ordered CdHf0.5Ti0.5O3 (R3) by LDA+U (remark: doubtful: it includes the strain energy of another functional's geometry) => mixing enthalpy with respect to R-3 CdHfO3 and R-3 CdTiO3 2.891 meV per atom